First-principles data

an O vacancy holding one H in amorphous InGaZnO4 (cooled at 3 K/ps) | HSE06 (relaxed in HSE06) (remark: a learned potential made the glass; not checked against measurements; the RPA puts such levels lower in energy; leaves out sites that trap nothing; some of its traps are shallow in r2SCAN, and may ionise in a larger cell) | standard deviation of the ε(+1/-1) transition level across defect sites 0.27 eV | standard deviation among sites of the charge-state transition level (+1/-1), after any energetically downhill hop in either charge state 0.20 eV